Simulation summary

Task: estimate the DFT-LDA result for Ti_{V} in tetragonal As4 Cd2 In1 V1 in I-4, #82 (1 in 4) (remark: doubtful: it includes the strain energy of another functional's geometry).
Answer: ΔE_sub -0.77 eV

Q: What does HSE06+D3(BJ) give for Sc substituting for Zr in ZrGeSSe3 in Cmc21 (1 in 6) (remark: doubtful: it includes the strain energy of another functional's geometry)?
A: The ΔE_sub is 0.61 eV.

Q: What does N12 give for Br_{S} (next to 1 Cr, 2 Ga and 1 Mg) in orthorhombic Cr1 Ga1 Mg1 S4 in Imma, #74 (1 in 16) (remark: doubtful: it includes the strain energy of another functional's geometry)?
A: The ΔE_sub is 0.57 eV.

Q: What does r²SCAN give for N_{S} (8-fold site) in hexagonal Hg1 Rb6 S4 in P6_3mc, #186 (1 in 16) (remark: doubtful)?
A: The ΔE_sub is 4.92 eV.

Task: estimate the PET-OMat-S (machine-learned potential) result for Cl substituting for S (site 1 of 4) in Hf3Zr2S8Te2 in P-3m1 (1 in 32) (remark: doubtful: it includes the strain energy of another functional's geometry).
Answer: ΔE_sub -0.38 eV

Task: estimate the r²SCAN result for F_{O} (site 2 of 3) in monoclinic Ba1 O6 V2 in C2/m, #12 (1 in 36).
Answer: ΔE_sub -0.32 eV

Q: What does r²SCAN give for Hg substituting for Ag in stannite Ag2CdGeSe4 in I-42m (1 in 8)?
A: The ΔE_sub is 0.64 eV.

Task: estimate the r2SCAN+rVV10 result for Sb_{Nb} in Nb2AlC MAX phase in P6_3/mmc, #194 (1 in 16).
Answer: ΔE_sub 4.92 eV

Task: estimate the TM result for Zn_{Ga} in hexagonal Al5 Ba4 Ga1 Sr1 in P-6m2, #187 (1 in 4) (remark: doubtful: it includes the strain energy of another functional's geometry).
Answer: ΔE_sub 0.74 eV

Q: What does r²SCAN give for B_{C} (next to 5 Ti and 1 Zr) in tetragonal C1 N1 Ti1 Zr1 in P4mm, #99 (1 in 8)?
A: The ΔE_sub is 0.91 eV.

Q: What does HSE give for Cu_{Ag} (next to 12 Ag) in monoclinic Ag5 Zr1 in C2/m, #12 (1 in 30)?
A: The ΔE_sub is 0.29 eV.

Q: What does optB88-vdW give for N substituting for C (site 1 of 4) in Si8C7Ge in Amm2 (1 in 14) (remark: doubtful: it includes the strain energy of another functional's geometry)?
A: The ΔE_sub is -0.61 eV.

Q: What does SOGGA give for As_{S} in monoclinic Cd3 S1 Se2 in Cc, #9 (1 in 6) (remark: doubtful: it includes the strain energy of another functional's geometry)?
A: The ΔE_sub is 2.30 eV.

Q: What does PET-MAD-S 1.6 (machine-learned potential) give for Ta_{V} in cubic Fr1 N2 V1 in Fd-3m, #227 (1 in 8)?
A: The ΔE_sub is -0.74 eV.

Task: estimate the rVV10+SOC result for Ge_{Sn} in cubic Sn1 Ti3 in Pm-3m, #221 (1 in 8).
Answer: ΔE_sub -0.44 eV

Q: What does HSE06+D3(BJ) give for Bi_{Hf} (site 1 of 2) in monoclinic Hf2 S8 Ta1 Zr1 in P2/m, #10 (1 in 4)?
A: The ΔE_sub is 5.52 eV.

Task: estimate the HSE result for Ti_{In} in As1 In1 (1 in 16) (remark: doubtful: it includes the strain energy of another functional's geometry).
Answer: ΔE_sub 0.33 eV

Q: What does PET-OMAD-S+D3(BJ) (machine-learned potential) give for Ti_{Sn} in trigonal Hf1 Pt1 S6 Sn1 in P3m1, #156 (1 in 4) (remark: doubtful: it relaxed to a cell whose proportions differ from the given one's by over 8%)?
A: The ΔE_sub is -2.20 eV.

Q: What does PET-OMAD-S (machine-learned potential) give for Pt substituting for Rh (site 2 of 4) in Ca3Rh8In in R3m (1 in 32)?
A: The ΔE_sub is -1.00 eV.

Q: What does r²SCAN give for In_{Al} (8-fold site) in rhombohedral Al4 Ir2 Rh1 Ti1 in R-3m, #166 (1 in 16) (remark: not the ground state)?
A: The ΔE_sub is 1.66 eV.

Task: estimate the r2SCAN+D3(BJ)-ATM result for Zn substituting for Hf in HfS3 in P21/m (1 in 12).
Answer: ΔE_sub 5.88 eV

Task: estimate the GGA-PBEsol result for Ge_{In} in tetragonal In1 O4 P1 in I4_1/amd, #141 (1 in 6) (remark: doubtful).
Answer: ΔE_sub 2.39 eV

Q: What does SCAN give for As_{S} in orthorhombic H1 K1 S1 in Cmcm, #63 (1 in 8) (remark: doubtful: it includes the strain energy of another functional's geometry)?
A: The ΔE_sub is 2.77 eV.

Q: What does r2SCAN+D3(BJ)-ATM give for Ge_{P} (3-fold site) in trigonal Ca3 Cu2 P4 Zn2 in P-3m1, #164 (1 in 12)?
A: The ΔE_sub is 1.54 eV.

Task: estimate the DFT-LDA result for Sn_{V} in monoclinic Ni1 Se6 V2 in C2/m, #12 (1 in 6) (remark: doubtful: it includes the strain energy of another functional's geometry).
Answer: ΔE_sub 2.84 eV

Task: estimate the DFT-LDA result for Mg substituting for In (5-fold site) in CaAg2In2 in Fmmm (1 in 12) (remark: doubtful: it includes the strain energy of another functional's geometry).
Answer: ΔE_sub 0.31 eV

Q: What does HSE give for Te_{Se} in cubic Na3PSe4 in I-43m, #217 (1 in 16)?
A: The ΔE_sub is 0.58 eV.

Q: What does GGA-PBEsol give for P_{N} in hexagonal Ge3 N1 Zr5 in P6_3/mcm, #193 (1 in 4)?
A: The ΔE_sub is 1.53 eV.

Q: What does vdW-DF give for Ca_{Mg} (next to 10 Mg and 2 Ni) in hexagonal Mg5 Ni1 in P-62m, #189 (1 in 30) (remark: doubtful: it includes the strain energy of another functional's geometry)?
A: The ΔE_sub is 0.47 eV.

Task: estimate the rev-vdW-DF2 result for Hf_{Ti} in cubic Co6 Nb1 Ti1 in Fm-3m, #225 (1 in 4) (remark: doubtful: it includes the strain energy of another functional's geometry).
Answer: ΔE_sub 0.10 eV

Task: estimate the WC result for Au_{Pd} (5-fold site) in triclinic Pd4 Sn7 Sr3 in P-1, #2 (1 in 8) (remark: doubtful: it includes the strain energy of another functional's geometry).
Answer: ΔE_sub 0.49 eV

Task: estimate the r²SCAN result for S_{O} (next to 1 Mg and 3 Ti) in pseudobrookite MgTi2O5 (1 in 30).
Answer: ΔE_sub 4.80 eV